Calculated properties

Task: estimate the r²SCAN result for an added Cu atom in a-SiO2 (net charge 0, mean of per-cell minimum-energy sites) (remark: a learned potential made the glass).
Answer: Bader charge of Cu 0.41 e and net spin moment 1 μB

Task: estimate the r²SCAN result for a pair made of chlorine at the carbon position and a fluorine interstitial in 4H-silicon carbide (4H polytype, charge 0, on the C site with 4 Si at 1.88 to 1.90 Å, atom: Si with 3 C at 1.85 Å and 3 Si at 2.48 to 2.54 Å, 2.7 Å from the defect).
Answer: Bader charge of Si (ground state) 1.98 e and change in the Bader charge of Si (from the perfect crystal) -0.76 e

Task: estimate the PBEsol ΔSCF on HSE06 geometries result for an N atom (bonded to 3 Ga at 1.97 to 2.02 Å and 1 Al at 2.04 Å; 2.6 Å from the defect's centre; 0.7 Å into the Al0.25Ga0.75N from the interface at the N face (000-1) of Al0.25Ga0.75N) at an O vacancy (charge +2; 1.1 Å into the amorphous Al2O3 from the interface at the N face (000-1) of Al0.25Ga0.75N) in a stack of Al2O3/Al0.25Ga0.75N(0001) stack (remark: atoms' shifts narrowly missed their lab check; one small model of the interface; the glass has partly ordered; includes a wider rearrangement of the stack; not converged with the cell's size).
Answer: core-level N 1s binding-energy shift (relative to the mean line inside the Al0.25Ga0.75N without the defect) 0.50 eV and initial-state part of the N 1s shift (relative to the mean line inside the Al0.25Ga0.75N without the defect) 0.68 eV

Task: estimate the r2SCAN+rVV10 result for an inhibitor layer of trimethoxy(phenyl)silane (bound by SiPh(OMe)3 + H* → SiC8H11O2* + CH4O) on OH-terminated amorphous HfO2 (6.7 OH nm⁻²) (cell footprint 1.19 nm²) (remark: this method missed its lab check on layers' densities and losses; one patch of a glass that a learned potential made; sensitive to the site).
Answer: reaction energy per added molecule (from 0 to 0.8 per nm²) -1.24 eV, reaction energy per added molecule (from 0.8 to 1.7 per nm²) -0.98 eV, reaction energy per added molecule (from 1.7 to 2.5 per nm²) -0.55 eV and reaction energy per added molecule (from 2.5 to 3.3 per nm²) 0.72 eV